Task: estimate the r2SCAN+rVV10 result for a short-circuited Ru(0001)/Hf₀.₅Zr₀.₅O₂(111)/Ru(0001) capacitor with a polar Pca2_1 film (6 cation planes thick, ordered alloy, hcp Ru strained to fit the film, abrupt single-domain model, polarization counted from cubic fluorite, with 1/2 O removed and 1/2 F added for each outermost cation at its top interface, polarized away from the top interface, planes counted from the interface that the polarization points away from) (remark: not checked against measurements).
Answer: mean net Bader charge on the cations of cation layer 1 2.55 e, mean net Bader charge on the cations of cation layer 2 2.67 e, mean net Bader charge on the cations of cation layer 3 2.67 e, mean net Bader charge on the cations of cation layer 4 2.67 e, mean net Bader charge on the cations of cation layer 5 2.67 e and mean net Bader charge on the cations of cation layer 6 2.51 e

Task: estimate the r2SCAN+rVV10 result for a wurtzite AlN(0001) thin-film capacitor with its top and bottom Ir(001) electrodes shorted together (8 cation layers, mismatch taken up by straining the fcc Ir, abrupt interfaces, no domain walls, layers counted from the electrode the polarization points away from) (remark: not checked against measurements).
Answer: mean net Bader charge on the cations of cation layer 1 2.39 e, mean net Bader charge on the cations of cation layer 2 2.39 e, mean net Bader charge on the cations of cation layer 3 2.39 e, mean net Bader charge on the cations of cation layer 4 2.40 e, mean net Bader charge on the cations of cation layer 5 2.40 e and mean net Bader charge on the cations of cation layer 6 2.40 e

Q: What does r2SCAN+rVV10 give for the TiN/AlN/TiN stack in short circuit ((0001)-oriented wurtzite film, N-terminated (111) electrodes) (monodomain film of 8 cation layers, rocksalt TiN electrodes strained to the film lattice, sharp interfaces, layer index increasing along P) (remark: not checked against measurements; an electrode reconstructed)?
A: The mean net Bader charge on the cations of cation layer 1 is 2.40 e, the mean net Bader charge on the cations of cation layer 2 is 2.39 e, the mean net Bader charge on the cations of cation layer 3 is 2.40 e, the mean net Bader charge on the cations of cation layer 4 is 2.40 e, the mean net Bader charge on the cations of cation layer 5 is 2.40 e and the mean net Bader charge on the cations of cation layer 6 is 2.40 e.

Task: estimate the r2SCAN+rVV10 result for a short-circuited Rh(111)/Hf₀.₅Zr₀.₅O₂(111)/Rh(111) capacitor with the film in the ferroelectric Pca2_1 phase (fcc rhodium strained onto a cation-ordered film of 4 cation planes, sharp-interface monodomain model, polarization relative to the cubic CaF₂-type structure, first plane at the tail of the polarization vector) (remark: not checked against measurements).
Answer: mean net Bader charge on the cations of cation layer 1 2.59 e, mean net Bader charge on the cations of cation layer 2 2.67 e, mean net Bader charge on the cations of cation layer 3 2.67 e and mean net Bader charge on the cations of cation layer 4 2.54 e